DFT results

ωB97X-D3(BJ) predicts that gaseous AlCl3(SMe2) (name: trichloro(dimethyl sulfide)aluminium) has a distance from the Al centre to the nearest ligand Cl atom of 2.105 Å, a longest Al(center)–Cl(ligand) distance of 2.115 Å, an Al-S internuclear distance of 2.364 Å, a Cl-Al-Cl bond angle (min.) of 115 deg, a θ_max(Cl–Al–Cl) of 119 deg and a minimum Cl-Al-S angle of 101 deg. ωB97X-D3(BJ) predicts that gaseous AlCl3(OH2)⁺ (doublet, cation of: aquatrichloroaluminium) has a distance from the Al centre to the nearest ligand Cl atom of 2.036 Å, a longest Al(center)–Cl(ligand) distance of 2.159 Å, an Al-O internuclear distance of 1.867 Å, a Cl-Al-Cl bond angle (min.) of 76 deg, a θ_max(Cl–Al–Cl) of 129 deg and a minimum Cl-Al-O angle of 105 deg.